DFT (PBE) run on zinc blende Si0.5Ge0.5, (110) facet, hydrogen-terminated film, 4.0 Å thick finished: surface energy relative to the bulk and H2 molecules = 0.216 J/m²